DFT results

MACE-MPA-0 (machine-learned potential) run on FeSb2 in Pnnm, (001) surface, 7.8 Å film finished: surface energy = 0.94 J m⁻²
DFT-LDA run on marcasite-type RuAs2, (100) surface plane, 13.6 Å thick (remark: doubtful: it includes the strain energy of another functional's geometry) finished: surface energy = 2.43 J m⁻²
PET-OMat-S (machine-learned potential) run on CdSb-type ZnAs, (001) surface plane, 7.6 Å thick finished: surface energy = 0.37 J m⁻²
GGA-PBE run on YSc3InN5 in Imm2, (010) surface, 9.2 Å film (remark: doubtful: it includes the strain energy of another functional's geometry) finished: surface energy = 0.90 J m⁻²
PET-OMAD-S (machine-learned potential) run on InGa2Al2Sb5 in R3m, (11-20) surface plane, 4.4 Å thick finished: surface energy = 0.46 J m⁻²
GGA-PBE run on In2PBi in R3m, (11-20) surface, 4.4 Å film finished: surface energy = 0.26 J m⁻²
PW91 run on Ba2InBi in Amm2, (010) surface plane, 8.0 Å thick (remark: doubtful: it includes the strain energy of another functional's geometry) finished: surface energy = 0.58 J m⁻²
revPBE run on monoclinic LaTaO4, (001) surface plane, 11.5 Å thick (remark: doubtful: it includes the strain energy of another functional's geometry) finished: surface energy = 0.62 J m⁻²
r²SCAN run on Ti2CN in C2/m, (010) surface plane, 6.0 Å thick (remark: doubtful: it includes the strain energy of another functional's geometry) finished: surface energy = 3.44 J m⁻²
r²SCAN run on CoNi2Si6 in I4/mmm, (100) surface plane, 3.8 Å thick (remark: doubtful: it includes the strain energy of another functional's geometry) finished: surface energy = 1.64 J m⁻²
PET-OMat-S (machine-learned potential) run on cubic Ag2O, (111) surface plane, 5.4 Å thick finished: surface energy = 0.48 J m⁻²
GGA-PBE run on OsSbSe in P21/c, (001) surface, 8.9 Å film (remark: doubtful: it includes the strain energy of another functional's geometry) finished: surface energy = 1.23 J m⁻²
GGA-PBEsol run on CoNiSi2 in Pmn2_1, (010) surface plane, 5.2 Å thick finished: surface energy = 2.84 J m⁻²
MACE-MPA-0 (machine-learned potential) run on HfGeO4 in I41/a, (001) surface, 7.8 Å film finished: surface energy = 0.89 J m⁻²
GGA-PBE run on In3AlN4 in P3m1, (11-20) surface, 5.1 Å film (remark: doubtful: it includes the strain energy of another functional's geometry) finished: surface energy = 1.32 J m⁻²
GGA-PBEsol run on GaAlPSb in R3m, (11-20) surface plane, 4.1 Å thick finished: surface energy = 0.48 J m⁻²
PW91 run on SnSiO4 in P-421m, (001) surface, 11.9 Å film (remark: doubtful: it includes the strain energy of another functional's geometry) finished: surface energy = 2.27 J m⁻²
GGA-PBE run on CaB6 in Pm-3m, (110) surface plane, 5.9 Å thick finished: surface energy = 2.88 J m⁻²
revPBE run on ordered Sc0.5Al0.5N in C2/m, (010) surface plane, 7.6 Å thick (remark: doubtful: it includes the strain energy of another functional's geometry) finished: surface energy = 2.70 J m⁻²
GGA-PBEsol run on corundum-type Lu2S3, (0001) surface plane, 12.0 Å thick finished: surface energy = 0.29 J m⁻²
PBE+D3(BJ) run on zinc-blende AlP in F-43m, (110) surface, 5.8 Å film finished: surface energy = 1.21 J m⁻²
GGA-PBEsol run on rocksalt ZrN, (110) surface plane, 9.7 Å thick finished: surface energy = 2.84 J m⁻²
PET-MAD-S 1.6 (machine-learned potential) run on Ta2O5 in Pmmn, (010) surface, 19.5 Å film finished: surface energy = 0.78 J m⁻²
PET-MAD-S 1.6 (machine-learned potential) run on ordered AgCl0.5Br0.5 in R-3m, (11-20) surface plane, 7.9 Å thick finished: surface energy = 0.33 J m⁻²